Within GW (G0W0 from PBE), rock-salt CsI is found to have a theoretical Eg of 6.2 eV. Experiment gives CsI (phase not stated) a band gap of 6.2 eV (Tl-activated, approximate).
Within PBE, Y₃Al₂ (#136) (uniaxially strained by +2.4% along [001], zero transverse strain) is found to have a theoretical Eg of 0.0 eV.